Computed values

rev-vdW-DF2 predicts that the band of the Si-Si stretch of SiH3 bonded to Si (mixed with the Si-Si stretch of SiH2 bonded to two Si; motion of the slab's own bonds; one mode per cell) at the reacting site after the step Si2H6(g) → Si2H5* + H* (at an adatom and the nearest rest atom (bare Si and bare Si)) on clean Si(111)-2×2 with adatoms (simulation cell of 1.5 nm²) (remark: the product may have lower forms) has an average bond length for the stretching mode of 2.353 Å.
rev-vdW-DF2 predicts that the band of the antisymmetric Si-O stretch of O bonded to two Si (one mode per cell) at the reacting site after the step O-H* + SiCl4 → O-SiCl3* + HCl on amorphous SiO2 surface with 4.1 OH groups per nm² (simulation cell of 1.5 nm²) (remark: one small patch, and a learned potential made the glass; the product may have lower forms) has an average bond length for the stretching mode of 1.619 Å.